DFT results

1. reaction CH₃C(CH)(O)O* + O* → CH₃C(C)(O)O* + OH* on the Ir(100) surface: RPBE//rev-vdW-DF2 (remark: not checked against measurements) energy change of the surface reaction, each species adsorbed on its own -0.04 eV
2. the reaction cyclo[CCCHCH(O)CH]* → CHCCCHCHO* on Rh(100): rev-vdW-DF2 (remark: not checked against measurements) energy change of the surface reaction, each species adsorbed on its own -0.62 eV